Simulation summary

O-substituted monolayer MoS₂ (8.6 O per nm² on S sites), recoil ejection of MoO from the surface, single trajectory, E_recoil = 18.8 eV, MoO with its bridging ligands kicked collectively along the outward normal, 3 Mo–S + 2 Mo–O + 2 O–Mo bonds to the surface, Mo depth 1.63 Å below the top atom, cell area 1.40 nm², 0 K
functional: r²SCAN molecular dynamics
force pulling the MoO back (at 9.37 fs): 8.67 eV/Å
force pulling the MoO back (at 19.89 fs): 4.15 eV/Å
force pulling the MoO back (at 30.86 fs): 1.11 eV/Å
force pulling the MoO back (at 42.6 fs): 2.91 eV/Å
force pulling the MoO back (at 55.1 fs): 4.35 eV/Å
force pulling the MoO back (at 68.93 fs): 4.71 eV/Å

*HCHO → *CH₂ + *O on CO*-precovered Ru(0001), 9.8 CO* nm⁻², supercell area of 1.02 nm²
functional: optB88-vdW//rev-vdW-DF2
remark: the same calculation in rev-vdW-DF2 missed its lab check on clean surfaces' barriers
activation barrier from the adsorbed reactant: 1.13 eV
reverse activation barrier from the separately adsorbed products: 1.76 eV
energy of the transition state less that on the clean surface, both relative to the gas: 0.49 eV

aqueous-phase H₂O₂ oxidation of the Ge-Ge bond in a Ge(SiH₃)₂(OH)-GeH₃ cluster representing SiGe, oxidation in a single elementary step, 1 molar etchant, 3 more waters included explicitly
functional: ωB97M-V/SMD//B3LYP-D4
remark: this method missed its lab check; the change with temperature is unreliable; ωB97M-V's barriers for Ge and SiGe are far above those from measured etch rates
log10 of the Eyring rate per bond in s⁻¹ (80 °C, 1 mol/L of etchant): -10.9

gallium arsenide (GaAs) (F4̄3m, no. 216), Ga-site Ti in the core of the 90° Ga-core Shockley partial, Burgers vector 1/6⟨112⟩, line along ⟨110⟩, glide plane (111), core structure: glide set, with the double-period reconstruction, one defect per 16.0 Å of line
functional: DFT (r2SCAN)
distance from Ti to its nearest atom (at the core, charge 0): 2.50 Å
Löwdin charge of Ti (at the core, charge 0): 0.93 e
Hirshfeld moment of Ti (at the core, charge 0): 0.96 μB
distance of its best site from the core's centre (charge 0): 2.7 Å
excess Voronoi volume of its best site in the clean core (charge 0): 6.9 %

amorphous Ga₂O₃, Ga atom (with a share of the trapped electrons; neighbours O at 1.89, 1.89 and 1.93 Å; nearest metal Ga at 2.54 Å; 4.1 Å from the defect) at interstitial H (charge -1; as a hydroxyl; nearest metals Ga at 2.4 Å, Ga at 2.5 Å, Ga at 2.7 Å, Ga at 2.7 Å and Ga at 2.8 Å)
functional: DFT (r2SCAN)
remark: a learned potential made the glass; metals trap two of the electrons
gain of s electrons in the atom's sphere (relative to the same atom without the defect): 0.11

amorphous Ta₂O₅ with a surface OH density of 4.7 nm⁻², Si atom (bonded to N and 3 C) of intact adsorbed SiMe3(NMe2), areal coverage of 0.79 per square nanometer
functional: r²SCAN ΔSCF on r²SCAN+rVV10 geometries
remark: not checked against measurements; one small patch, and a learned potential made the glass; the surface is metastable, as it has a lower form; at best metastable, as a reacted form is lower
core-level Si 2p3/2 binding-energy shift (relative to Si bonded to N and 3 C in gaseous SiMe3(NMe2)): -0.61 eV
initial-state part of the Si 2p3/2 shift (relative to Si bonded to N and 3 C in gaseous SiMe3(NMe2)): 0.50 eV
final-state (screening) part of the Si 2p3/2 shift (relative to Si bonded to N and 3 C in gaseous SiMe3(NMe2)): -1.11 eV

onefold-coordinated O atom bonded to a single Si near the interface of amorphous SiO₂ on monolayer MoS₂, 1.6 Å into the amorphous SiO2 from interface 1, total charge 0, reaction: O-H + H′2 → O-H′ + HH′
functional: RPBE
remark: one path at one site in one model; the same calculation in HSE06 missed its lab check
energy of the initial state relative to the neutral passivated site alone and H2 in the gas: 0.03 eV
energy of the transition state relative to the neutral passivated site alone and H2 in the gas: 2.10 eV
energy of the final state relative to the neutral passivated site alone and H2 in the gas: 0.03 eV

C replacing O, plus added H, near the interface of an amorphous HfO₂ layer on amorphous InGaZnO₄, in the amorphous InGaZnO₄, 6.7 Å away from interface 1
functional: HISS
remark: one site in one model; includes a wider rearrangement of the stack; the passivant doesn't stay bonded at the defect; not checked against measurements
binding energy (positive if bound) relative to a free H atom (charge +2 before and after): 2.59 eV

amorphous gallium zinc oxide with an atomic Ga:Zn ratio of 2:1, Zn atom (bonded to 5 O; to 6 O without the defect; 3.70 Å from the defect) at interstitial H (charge -1; as a hydroxyl; nearest metals Ga at 2.4 Å, Zn at 2.5 Å, Zn at 2.6 Å, Zn at 2.6 Å and Ga at 2.7 Å)
functional: DFT (r2SCAN)
remark: such values missed their lab check; a learned potential made the glass; metals trap two of the electrons; includes a lasting rearrangement of the glass
quadrupole coupling C_Q of ⁶⁷Zn: 23.9 MHz
field-gradient asymmetry η: 0.70

4H-SiC (P63mc), interstitial Co, 4H polytype, charge +1, 2 unpaired electrons, no free-carrier scattering, 1e20 defects/cm³
functional: HSE06 (partly with r²SCAN force constants) + T-matrix and Boltzmann transport
remark: the same calculation in r2SCAN missed its lab check on dopants that give free carriers; the defect's scattering is probably a little low; leaves out scattering by the defect's spin or reorientation
mean phonon-defect scattering rate (2 THz): 0.39 ns⁻¹
mean phonon-defect scattering rate (3 THz): 2.6 ns⁻¹
mean phonon-defect scattering rate (4 THz): 15 ns⁻¹
mean phonon-defect scattering rate (6 THz): 190 ns⁻¹
mean phonon-defect scattering rate (8 THz): 88 ns⁻¹
mean phonon-defect scattering rate (12 THz): 110 ns⁻¹

amorphous Si2N2O with 1.7 NH2, 3.4 OH and 3.4 NH per nm², etch step (*N)(*O)2Si(NH2) + H2O(g) → (*N)(*O)Si(NH2)(OH) + *OH (H2O breaking the Si-O back bond), at the Si that starts bonded to O at 1.63, O at 1.64, N at 1.71 and N at 1.72 Å, whose 1.63 Å bond breaks, 1.18 nm² cell
functional: HSE06-D3(BJ)//r²SCAN+rVV10
remark: not checked against measurements; its edge-sharing tetrahedra may be unusually reactive; one patch of a glass that a learned potential made; one site of one small amorphous model; the surface is metastable, as it has a lower form
reaction energy (from the separated reactants to the product): 0.32 eV

Ti2AlN (P63/mmc), Cl migration by the interstitial mechanism
functional: DFT (r2SCAN)
remark: not checked against measurements
migration barrier for diffusion within the (001) plane (without zero-point energy): 1.49 eV
migration barrier for diffusion within the (001) plane (with zero-point energy): 1.47 eV